Computed values

Compound	Space group	Functional	Remark	Heat of formation [eV atom⁻¹]
Ta₄NbMo₅	No. 123	HSE	doubtful: it includes the strain energy of another functional's geometry	-0.19